C2H2 adsorbed on Mo(111) by r2SCAN+rVV10//rev-vdW-DF2 (remark: the same calculation in rev-vdW-DF2 missed its lab check) -> adsorption energy, with more negative values meaning stronger binding -3.78 eV, energy of formation from CH$_{4}$(g) and H$_{2}$(g) 1.13 eV
atomic Br adsorbed on bare Si(100), with buckled dimers (p(2×2)), coverage 0.85 per nm² by HSE06-D3//r2SCAN+rVV10 (remark: the same calculation in r2SCAN+rVV10 missed its lab check) -> E$_{ad}$ (negative values indicate attraction to the surface) -3.51 eV, adsorption energy relative to ½ Br$_{2}$ -2.36 eV
adsorbed Ni(CO)$_{4}$ on Si-terminated NiSi$_{2}$(111) by optB88-vdW//rev-vdW-DF2 (remark: the same calculation in rev-vdW-DF2 missed its lab check) -> adsorption energy, with more negative values meaning stronger binding -0.50 eV, ΔE$_{form}$ (ref. Ni(s), CH$_{4}$(g), H$_{2}$O(g), H$_{2}$(g)) 7.27 eV
TiBr$_{4}$/H(1 ML, fcc)/Ru(0001), non-dissociative adsorption, θ = 0.99 nm⁻² by vdW-DF2 (remark: not checked against measurements) -> E$_{ad}$ (negative values indicate attraction to the surface) -0.47 eV
SiHCl3 adsorbed on a free monolayer of MoS2, coverage 0.72 per nm², intact by r2SCAN+rVV10 (remark: not checked against measurements) -> E$_{ad}$ (negative values indicate attraction to the surface) -0.36 eV
atomic I adsorbed on Al-terminated θ-CuAl2(001) precovered with 13.7 O per nm², 1.46 nm² cell by rev-vdW-DF2 (remark: this method missed its lab check on clean surfaces; the surface itself rearranges; the layer rearranges into a lower form than its reference; the layer has a lower arrangement that the search missed; may include a further rebuilding of the surface) -> adsorption energy, with more negative values meaning stronger binding -3.29 eV, shift in adsorption energy vs. the clean surface (positive if weaker) -0.45 eV
pyridine adsorbed on bare anatase TiO2(101), non-dissociative adsorption, θ = 0.86 nm⁻² by RPA@PBEsol//r2SCAN+rVV10 -> E$_{ad}$ (negative values indicate attraction to the surface) -1.24 eV
atomic H adsorbed on hydroxylated monoclinic ZrO$_{2}$(001), with 7.5 bridging OH per nm², adsorbate loading of 0.93 per nm² by ωB97M-V//r2SCAN+rVV10 (remark: not checked against measurements) -> E$_{ad}$ (negative values indicate attraction to the surface) -0.58 eV, adsorption energy relative to ½ H$_{2}$ 1.78 eV
B2H6 adsorbed on β-Si3N4(0001) with 6.0 F and 6.0 NH per nm², coverage 0.67 per nm², intact by HSE06-D3//r2SCAN+rVV10 (remark: not checked against measurements) -> E$_{ad}$ (negative values indicate attraction to the surface) -0.31 eV
C$_{2}$H$_{6}$ on bare alpha-Al$_{2}$O$_{3}$(0001), non-dissociative adsorption, θ = 0.73 nm⁻² by r2SCAN+rVV10 in VASP -> E$_{ad}$ (negative values indicate attraction to the surface) -0.53 eV
SiMe4 adsorbed on 4H-SiC(0001), with one OH on each top Si atom, non-dissociative adsorption, θ = 1.02 nm⁻² by r2SCAN+rVV10 (remark: not checked against measurements; an idealized termination) -> E$_{ad}$ (negative values indicate attraction to the surface) -0.35 eV
H-precovered Rh(111) (12.7 H per nm²) with adsorbed RhCl(PF₃)₂, lateral cell area: 1.57 nm² by optB88-vdW//rev-vdW-DF2 (remark: the same calculation in rev-vdW-DF2 missed its lab check on clean surfaces) -> adsorption energy, with more negative values meaning stronger binding -3.04 eV
dicobalt hexacarbonyl tert-butylacetylene adsorbed on bare TiN(100), non-dissociative adsorption, θ = 0.56 nm⁻² by vdW-DF2 (remark: the same calculation in r2SCAN+rVV10 missed its lab check; partly dissociated, with a bond stretched by over 18%) -> E$_{ad}$ (negative values indicate attraction to the surface) -1.95 eV
B$_{2}$H$_{6}$(ads) on clean W(110), non-dissociative adsorption, θ = 0.88 nm⁻² by rev-vdW-DF2 (remark: the same calculation in r2SCAN+rVV10 missed its lab check; partly dissociated, with a bond stretched by over 18%; at best metastable, as a reacted form is lower in r2SCAN+rVV10) -> E$_{ad}$ (negative values indicate attraction to the surface) -1.29 eV
Ni/Si-terminated NiSi(111) with adsorbed HF by optB88-vdW//rev-vdW-DF2 (remark: the same calculation in rev-vdW-DF2 missed its lab check) -> adsorption energy, with more negative values meaning stronger binding -0.26 eV
SiMe4 adsorbed on α-cristobalite SiO2(101) with 4.9 Si-CH3 per nm², non-dissociative adsorption, θ = 0.61 nm⁻² by ωB97M-V//r2SCAN+rVV10 (remark: not checked against measurements) -> E$_{ad}$ (negative values indicate attraction to the surface) -0.35 eV